1. L12 MgAg3: CHGNet 0.3.0 (machine-learned potential) (remark: without LO-TO splitting) maximum zone-center phonon frequency (no LO-TO splitting) 155 1/cm